First-principles data

Q: What does r2SCAN+D3(BJ)-ATM give for a Li_Zn center in chalcopyrite zinc silicon nitride (1/8 substitution)?
A: The net spin moment of the cell is 1 μB and the largest spin moment on one atom is 0.127 μB.

Q: What does HSE06 hybrid DFT give for a W_Pd center in A15 V3Pd (Pm-3n) (1/8 substitution)?
A: The density of states within about 0.4 eV of the Fermi level is 0.719 states/eV per atom.

Task: estimate the vdW-DF-cx result for the (11-20) surface of ScAgGe (P-6m2) (8.6 Å film) (remark: doubtful: it includes the strain energy of another functional's geometry).
Answer: surface energy 1.54 J/m²

Task: estimate the r2SCAN meta-GGA result for Pb substituting for Bi in LaBiO2Te (I4mm) (1 in 5) (remark: doubtful: the moment doesn't fit the electron count, so bands are partly filled on this k-mesh).
Answer: net spin moment of the cell 0.752 μB and largest spin moment on one atom 0.133 μB

Task: estimate the rev-vdW-DF2 result for Ta5Nb5C2N3 (P3m1).
Answer: density of states within about 0.4 eV of the Fermi level 0.403 states/eV per atom

Q: What does optB88-vdW give for the (110) surface plane of Ta8Co (I4/mmm) (13.5 Å thick layer) (remark: doubtful: it includes the strain energy of another functional's geometry)?
A: The surface energy is 2.73 J/m².

Task: estimate the PET-OMat-S (machine-learned potential) result for Sc4Ir3Ag (R-3m).
Answer: bulk modulus 135 GPa

Task: estimate the r2SCAN+SOC result for a neutral Ti_Ta center in Ba3Ta2TiO9 (P-3m1) (supercell size: 45 atoms).
Answer: density of states within about 0.4 eV of the Fermi level 0.250 states/eV per atom